{"compound": "Sn2Cd3BaO8", "space_group": "Pm", "method": "r2SCAN", "avg. distance from Ba to its 7 NNs [Å]": 2.673, "avg. distance from Cd to its 7 NNs [Å]": 2.461}